First-principles data

| Compound | Case | Functional | Remark | E_seg^FS, interstitial solute from bulk NiSi2 to the TiN fracture surface (negative = bound) [eV] |
|---|---|---|---|---|
| interstitial C at the metastable form of the coincidence interface of Si-terminated NiSi2(111) with N-terminated TiN(111) | one solute atom per 0.88 nm², matched at 7:12 surface cells, rotated by 10.9°, TiN strained by -2.8% and -2.8% | DFT-r2SCAN | not checked against measurements; an idealized interface, with no sites tried inside the TiN; the clean interface may be only metastable; the conductor would break within itself first; the fracture surfaces are metastable | -3.34 |